Ti2N [P42/mnm], Ca on Ti's site / DFT-r2SCAN / magnetic moment of Ca: 0 μB / relaxation volume: 9.0 Å³ / shortest Ca-N distance: 2.20 Å